First-principles data

Formula, Method, Remark, Result
cubic YMg(111)/trigonal IrGe4(0001) junction, r²SCAN+rVV10, -, interface separation energy 3.35 J m⁻²; closest atomic contact across the interface 2.62 Å; work function difference (YMg minus IrGe4) -1.79 eV
interface of Si with SiGe (Ge content 75%) on Si0.75Ge0.25(001), HSE06 + spin-orbit coupling, -, conduction band offset of Si0.25Ge0.75 with respect to Si 0.428 eV; valence band offset of Si with respect to Si0.25Ge0.75 -0.661 eV; calculated Eg(Si) 0.961 eV; calculated Eg(Si0.25Ge0.75) 0.728 eV
trigonal ZrTe2(0001) on a hexagonal MoS2(0001) substrate, r²SCAN+rVV10 with HSE06 band edges, this method failed a lab check: a barrier's change between two metals on one substrate, ΦBn 0.87 eV; ΦBp 0.57 eV
interface of ZnSSe (Se content 87.5%) with ZnSTe (Te content 43.75%) on GaAs(001), HSE06 + spin-orbit coupling, -, conduction band offset of ZnS0.5625Te0.4375 with respect to ZnS0.125Se0.875 0.319 eV; valence band offset of ZnS0.125Se0.875 with respect to ZnS0.5625Te0.4375 -0.481 eV; calculated Eg(ZnS0.125Se0.875) 2.362 eV; calculated Eg(ZnS0.5625Te0.4375) 2.200 eV
Ag(111) on a Si2N2O(010) (sinoite structure) substrate, r²SCAN+rVV10, this method failed its lab check, "work of interfacial separation per unit area 1.24 J m⁻²; effective work of adhesion min(W_sep, 2γ_metal) 1.24 J m⁻²; θc 90 deg"
Co(0001)–single-layer ZrS2 interface, r²SCAN+rVV10 with HSE06 band edges, "this method failed a lab check: a barrier's change between two contacts, against spectra", ΦBn 0.40 eV; ΦBp 1.586 eV
Sc3RuC4 on top of InAlAs2(001), r²SCAN with HSE06 band edges, this method failed its lab check, ΦBn 0.50 eV; ΦBp 0.86 eV
Ti3Cu4 on top of Ga2AsSb(001), r²SCAN with HSE06 band edges, this method failed its lab check, ΦBn -0.02 eV; ΦBp 0.44 eV
InSe on WSTe, r²SCAN+rVV10 with HSE06 band edges, -, conduction band offset of InSe with respect to WSTe -1.019 eV
"chalcopyrite AgInTe2(001)/tetragonal InGaSb2(001) [zincblende (100)] heterojunction, fit 4", r²SCAN+rVV10, not checked against measurements, valence band offset of AgInTe2 with respect to InGaSb2 -0.17 eV; conduction band offset of AgInTe2 with respect to InGaSb2 0.37 eV
Ti(0001)–single-layer Bi2Se3 interface, r²SCAN+rVV10 with HSE06 band edges, "the sheet didn't stay whole; this method failed a lab check: a barrier's change between two contacts, against spectra", ΦBp 1.541 eV
hexagonal Nb2AlC(0001)/tetragonal AlInP2(112) [zincblende (110)] junction, r²SCAN+rVV10, -, closest atomic contact across the interface 2.47 Å; interface dipole barrier 0.56 eV
orthorhombic Sb2S3(100)/cubic CaF2(110) heterojunction, r²SCAN+rVV10 with HSE06 band edges, -, valence band offset of Sb2S3 with respect to CaF2 3.65 eV; conduction band offset of Sb2S3 with respect to CaF2 -4.06 eV
cubic TbHg(100)/orthorhombic GeAsSe(001) junction, r²SCAN+rVV10, -, closest atomic contact across the interface 2.77 Å; interface dipole barrier -1.83 eV
AuZn on top of 3C-SiC(001), r²SCAN with HSE06 band edges, this method failed its lab check, ΦBn 0.15 eV; ΦBp 2.07 eV
orthorhombic InGaN2(100) [wurtzite (11-20)]/perovskite CaSnO3(010) heterojunction, r²SCAN+rVV10 with HSE06 band edges, -, valence band offset of InGaN2 with respect to CaSnO3 1.75 eV; conduction band offset of InGaN2 with respect to CaSnO3 -0.87 eV